DFT results

r²SCAN+U predicts that cubic potassium manganese chloride has an epitaxial strain on Ni(001) (best simple symmetry-preserving lattice match) of 2.1 %.